Within r²SCAN+rVV10, CaYZnGaAs₂O₂ (R3m, No. 160) is found to have a bulk modulus K of 70 GPa.

V2Cr2SiB6 (Cmmm) was studied in a calculation of the electrons' pair interaction (RPA screening on LDA's bands, with Morel-Anderson retardation), where its Coulomb pseudopotential μ* for a phonon energy of 25 meV equals 0.12.